Calculations on diffusion of the interstitial C along the coincidence interface of C54 TiSi2(001) with two sheets of graphene (matched at 1:4 surface cells, rotated by 0.1°, graphene strained by -2.8% and -3.4%, with a the shortest axis and c the longest) with RPBE+D4 (remark: the same calculation in r2SCAN missed its lab check; an idealized interface; a path might leave an antisite behind; some host atoms leave their sites in the lowest form; its electronic state is unsure; its dispersion energy is unsure) yield an activation energy for migration along [110] of 1.56 eV, a migration barrier in the plane, perpendicular to [110] of 1.56 eV, a lowest-direction migration energy relative to bulk of 0.57 eV and a migration barrier in the easiest direction minus the bulk's, plus the segregation energy of -0.89 eV.
With RPBE ΔSCF on r2SCAN+rVV10 geometries, we obtain for a surface Pd atom (bonded to 9 Pd, and to O of the adsorbate; level with the adsorbate-free surface's top heavy atom; one of 3 alike) beside the adsorbed product of the step H2O → OH* + H* (H2O dissociates at a bond to H) on bare Pd(111) (coverage 0.95 per nm²) (remark: the product may have lower forms) a Pd 3d5/2 binding energy (referenced to the Fermi level, calibrated to one measured line) of 334.94 eV and a Pd 3d5/2 chemical shift referenced to the substrate's own Pd 3d5/2 line of -0.14 eV.